{"formula": "tin(II) oxide", "sg": "Pmn2₁, #31", "case": "F at the O position, at the allowed chemical potentials that minimize its formation energy", "xc": "r2SCAN+rVV10 with HSE06 band edges", "formation energy with Fermi level at valence band top (charge +1) [eV]": -0.63, "formation energy with Fermi level at valence band top (charge -1) [eV]": 2.88}
{"formula": "Ba₅Sb₄", "sg": "Cmce, #64", "case": "Te at the Sb position, Wyckoff position 8d at (0.2, 0, 0)", "xc": "r2SCAN+rVV10 with HSE06 band edges", "transition level above valence band (+1/0) [eV]": 0.34, "transition level below conduction band (+1/0) [eV]": 0.38, "transition level above valence band (0/-1) [eV]": 0.43, "transition level below conduction band (0/-1) [eV]": 0.30}
{"formula": "Sr₂AlMoO₆", "sg": "I4/mmm, #139", "case": "(110) surface, terminated by half a layer of Sr₂O₂ over AlMoO₄ and Sr₂O₂", "xc": "r2SCAN+U", "filled surface states above valence top [eV]": 0.52, "tensile surface stress averaged over directions [N/m]": 0.4}
{"formula": "ordered MgSe₀.₈S₀.₂", "sg": "Immm, #71", "case": "N at the S position, at the allowed chemical potentials that minimize its formation energy", "xc": "r2SCAN with HSE06 band edges", "remark": "further charges may be stable", "formation energy with Fermi level at valence band top (charge +1) [eV]": 2.58, "formation energy with Fermi level at valence band top (charge 0) [eV]": 2.31, "formation energy with Fermi level at valence band top (charge -1) [eV]": 2.48}